Simulation summary

Compound & System & Functional & Remark & Thermochemical threshold at 0 K [eV] \\
\hline
the gas-phase dissociative ionization e⁻ + GeCl2(OEt) → GeCl(OEt) + Cl⁺ + 2 e⁻ & - & PBE0-D3(BJ)//ωB97X-D3(BJ) & not checked against measurements & 14.93 \\
the gas-phase ion-pair formation e⁻ + EtSH → CH3CH2S⁺ (rearranged) + H⁻ + e⁻ & parent molecule: ethanethiol & CCSD(T)//ωB97X-D3(BJ) & not checked against measurements & 10.17 \\
reaction SiFBrI2(g) + e⁻ → SiFI2⁺(g) + Br⁻(g) + e⁻ & - & ωB97M-V//ωB97X-D3(BJ) & not checked against measurements & 8.07 \\
the gas-phase dissociative electron attachment e⁻ + AlF(NH2)2 → Al(NH2)2⁻ + F & - & PBE0-D3(BJ)//ωB97X-D3(BJ) & not checked against measurements & 5.67 \\
the gas-phase dissociative ionization e⁻ + AuMe2 → AuMe⁺ + CH3 + 2 e⁻ & - & B2GP-PLYP-D3(BJ)//ωB97X-D3(BJ) & not checked against measurements & 10.51 \\
gas-phase dissociative electron attachment e⁻ + SnHEt2 → SnEt2 + H⁻ & - & B2GP-PLYP-D3(BJ)//ωB97X-D3(BJ) & not checked against measurements & 1.37 \\
gas-phase dissociative ionization e⁻ + AlMeI2 → AlI2 + CH3⁺ + 2 e⁻ & - & CCSD(T)//ωB97X-D3(BJ) & not checked against measurements & 13.22 \\
gas-phase ion-pair formation e⁻ + HfH(NMe2) → Hf(NMe2)⁺ + H⁻ + e⁻ & - & CCSD(T)//ωB97X-D3(BJ) & not checked against measurements; the spin-orbit correction may lower a closed shell slightly too much; spin-contaminated & 8.16 \\
gas-phase dissociative ionization e⁻ + TaCl5(SMe2) → TaCl5 + Me2S⁺ + 2 e⁻ & - & r2SCAN-D4//ωB97X-D3(BJ) & not checked against measurements & 9.29 \\
gas-phase dissociative electron attachment e⁻ + InMe2(OH2) → InMe2⁻ + H2O & - & CCSD(T)//ωB97X-D3(BJ) & not checked against measurements & -1.03 \\
gas-phase dissociative ionization e⁻ + CuCp(CO) → Cu(CO) + Cp⁺ + 2 e⁻ & - & r2SCAN-D4//ωB97X-D3(BJ) & not checked against measurements & 12.08 \\
reaction SiH3(NSi2H6)(g) + e⁻ → SiH3⁻(g) + NSi2H6(g) & - & B2GP-PLYP-D3(BJ)//ωB97X-D3(BJ) & not checked against measurements & 3.46 \\
the gas-phase ion-pair formation e⁻ + MoBr2 → MoBr⁺ + Br⁻ + e⁻ & - & CCSD(T)//ωB97X-D3(BJ) & not checked against measurements & 8.12 \\
reaction WF2Cl3(g) + e⁻ → WF2Cl2⁻(g) + Cl(g) & - & PBE0-D3(BJ)//ωB97X-D3(BJ) & not checked against measurements & 1.04 \\
gas-phase negative ion formation via e⁻ + AlO(OH) → Al(OH) + O⁻ & - & B2GP-PLYP-D3(BJ)//ωB97X-D3(BJ) & not checked against measurements & 3.02 \\
gas-phase dissociative electron attachment e⁻ + SiPh(OMe) → SiPh⁻ + OCH3 & - & ωB97M-V//ωB97X-D3(BJ) & not checked against measurements & 3.59 \\